DFT results

compound  case  functional  remark  log₁₀ of the equilibrium fractional surface coverage of the undissociated molecule at 250 °C, reactions excluded
bare TiN(100) slab  dicarbonyl(cyclopentadienyl)(ethyl)ruthenium adsorbed on a full inhibitor layer of aniline (bound by aniline → C6H6N* + ½ H2; 4.5 per nm²), less one molecule per cell,, in-plane cell area 1.78 nm², pressure of the gas 10 Pa  transition-state theory on r²SCAN+rVV10  not checked against measurements; with estimated vibrations  -6.1
hydroxylated m-HfO₂(1̄11) (2.3 terminal OH/nm², 2.3 bridging OH/nm²)  HfCl4 adsorbed on a full inhibitor layer of butanethiol (bound by BuSH + OH* → C4H9S* + H2O; 3.8 per nm²), less one molecule per cell,, in-plane cell area 1.31 nm², pressure of the gas 10 Pa  transition-state theory on HSE06-D3(BJ)//r²SCAN+rVV10  not checked against measurements; with estimated vibrations  0.0
a-SiO₂ (4.1 OH/nm²)  dicarbonyl(cyclopentadienyl)cobalt adsorbed on a full inhibitor layer of bis(dimethylamino)dimethylsilane (bound by SiMe2(NMe2)2 + H* → SiC4H12N* + C2H7N; 2.1 per nm²), in-plane cell area 1.45 nm², pressure of the gas 10 Pa  transition-state theory on r²SCAN+rVV10  not checked against measurements; one patch of a glass that a learned potential made; the slab has a lower form; with estimated vibrations  -7.7
clean copper (111) surface  dicarbonyl(cyclopentadienyl)cobalt adsorbed on a full inhibitor layer of aniline (bound by aniline → C6H6N* + ½ H2; 5.4 per nm²), less one molecule per cell,, in-plane cell area 1.48 nm², pressure of the gas 10 Pa  transition-state theory on optB88-vdW//r²SCAN+rVV10  not checked against measurements; with estimated vibrations  -8.4
clean ruthenium (0001) surface  (tert-butylimido)tris(dimethylamido)tantalum adsorbed on a full inhibitor layer of butanethiol (bound by BuSH → C4H9S* + ½ H2; 5.7 per nm²), less one molecule per cell,, in-plane cell area 1.57 nm², pressure of the gas 10 Pa  transition-state theory on r²SCAN+rVV10  not checked against measurements; with estimated vibrations  -9.3
clean tungsten (110) surface  pentakis(dimethylamido)tantalum adsorbed on a full inhibitor layer of aniline (bound by aniline → C6H6N* + ½ H2; 2.7 per nm²), in-plane cell area 1.48 nm², pressure of the gas 10 Pa  transition-state theory on rev-vdW-DF2//r²SCAN+rVV10  not checked against measurements; with estimated vibrations  -8.1